compound; space group; theory; remark; result
Ca4SmO(BO3)3; Cm; r2SCAN; 4f moments left out; net moment 0.00 μB per atom
NaIn₂Ga; Pnma; r2SCAN+rVV10, from the optical spectrum; -; plasma energy of the free electrons 4.24 eV
UFeSi; Pnma; r2SCAN; -; "ratio of the second-greatest to the greatest of the three principal plasma energies 0.98; share of sunlight that a flat surface absorbs 42 %; transmittance of daylight through a film 10 nm thick 20.5 %; plasmonic quality −ε1/ε2 at 555 nm 0.00; reflectance at 555 nm 53 %; contrast of the reflectance between polarisations at 555 nm 6 points"
Ca₃In₂O₆; Pmc2₁; r2SCAN+U; -; energy of formation -2.66 eV per atom
β-TaON; P21/c; r2SCAN+rVV10; -; calculated Kane energy of the transition across the least direct gap 0.45 eV
Er₂GaTe; Cmcm; r2SCAN; -; energy of formation -1.15 eV per atom
Zr₄Co₂In₄Sn; P2/m; r2SCAN; -; "largest atomic moment 1.24 μB; magnetisation 0.00 T; size of the spin polarisation at Fermi level 0.00 %; lead of parallel spins over the best other order -57 meV per magnetic atom"
In3GaN4; Cm; Boltzmann equation in r2SCAN; -; "share of the lattice thermal conductivity that is tunnelling between modes at 300 K by the Boltzmann equation in r2SCAN 0.00 %; ratio of the best direction's lattice thermal conductivity to the worst's at 300 K by the Boltzmann equation in r2SCAN 1.20; lattice thermal conductivity in its worst direction at 300 K by the Boltzmann equation in r2SCAN 52.48 W/(m K); mean width of the phonons, as a share of their frequency, at 300 K by the Boltzmann equation in r2SCAN 0.30 %; mean lattice thermal conductivity at 300 K by the Boltzmann equation in r2SCAN 57.31 W/(m K)"